{"compound": "V₃Mn₄Al", "space_group": "Pmmm", "method": "Meep, on r²SCAN+rVV10", "193 nm extinction ratio as a wire-grid polarizer [dB]": 12.5, "WGP transmission T (λ = 193 nm) [%]": 27}
{"compound": "delafossite CuCrO₂", "method": "Meep, on r²SCAN+U with the gap of HSE06", "193 nm extinction ratio as a wire-grid polarizer [dB]": 31.3, "WGP transmission T (λ = 193 nm) [%]": 28}
{"compound": "rhombohedral Bi", "space_group": "R-3m", "method": "Meep, on r²SCAN+D4", "193 nm extinction ratio as a wire-grid polarizer [dB]": 5.2, "WGP transmission T (λ = 193 nm) [%]": 18}
{"compound": "Mn₃Fe₅", "space_group": "Cmmm", "method": "Meep, on r²SCAN", "193 nm extinction ratio as a wire-grid polarizer [dB]": 11.5, "WGP transmission T (λ = 193 nm) [%]": 24}
{"compound": "In₃Te₂", "space_group": "R3̄m", "method": "Meep, on r²SCAN", "193 nm extinction ratio as a wire-grid polarizer [dB]": 12.3, "WGP transmission T (λ = 193 nm) [%]": 27}
{"compound": "fluorite CdF₂", "method": "Meep, on r²SCAN with the gap of HSE06", "193 nm extinction ratio as a wire-grid polarizer [dB]": 2.8, "WGP transmission T (λ = 193 nm) [%]": 80}
{"compound": "La₃TiO", "space_group": "Pm3̄m", "system": "gap: HSE06, wavelength: 193, period: 100, width: 30, height: 150", "method": "Meep, on PBEsol", "193 nm extinction ratio as a wire-grid polarizer [dB]": 8.0, "WGP transmission T (λ = 193 nm) [%]": 21}
{"compound": "rhombohedral BaTiO₃", "method": "Meep, on r²SCAN with the gap of HSE06", "193 nm extinction ratio as a wire-grid polarizer [dB]": 22.0, "WGP transmission T (λ = 193 nm) [%]": 28}
{"compound": "Sc₄CoZn₃", "space_group": "P4/mmm", "method": "Meep, on r²SCAN", "193 nm extinction ratio as a wire-grid polarizer [dB]": 17.9, "WGP transmission T (λ = 193 nm) [%]": 31}
{"compound": "Sc₂O", "space_group": "I4₁/amd", "method": "Meep, on r²SCAN", "193 nm extinction ratio as a wire-grid polarizer [dB]": 8.0, "WGP transmission T (λ = 193 nm) [%]": 21}
{"compound": "In3AlSb4", "space_group": "P-43m", "method": "Meep, on r²SCAN", "193 nm extinction ratio as a wire-grid polarizer [dB]": 9.1, "WGP transmission T (λ = 193 nm) [%]": 28}
{"compound": "rock-salt CoO", "space_group": "Fm-3m", "system": "gap: HSE06, wavelength: 193, period: 100, width: 30, height: 150", "method": "an index that was given by hand", "remark": "with an index that was given by hand", "193 nm extinction ratio as a wire-grid polarizer [dB]": 38.3, "WGP transmission T (λ = 193 nm) [%]": 28, "real part of the film's complex refractive index at 193 nm": 2.26, "film extinction coefficient at 193 nm": 1.05}
{"compound": "Sc2Ni2Zn", "space_group": "Immm", "method": "Meep, on r²SCAN", "193 nm extinction ratio as a wire-grid polarizer [dB]": 9.7, "WGP transmission T (λ = 193 nm) [%]": 24}
{"compound": "Tm₂In₃", "space_group": "P4/m", "method": "Meep, on r²SCAN", "193 nm extinction ratio as a wire-grid polarizer [dB]": 11.2, "WGP transmission T (λ = 193 nm) [%]": 28}
{"compound": "BaMgSi", "space_group": "P4/nmm", "method": "Meep, on r²SCAN", "193 nm extinction ratio as a wire-grid polarizer [dB]": 6.5, "WGP transmission T (λ = 193 nm) [%]": 24}
{"compound": "Ba2HfTiO6", "space_group": "Fm-3m", "system": "gap: G0W0, wavelength: 193, period: 100, width: 30, height: 150", "method": "Meep, on r²SCAN with the gap of G₀W₀@r²SCAN", "193 nm extinction ratio as a wire-grid polarizer [dB]": 15.8, "WGP transmission T (λ = 193 nm) [%]": 38}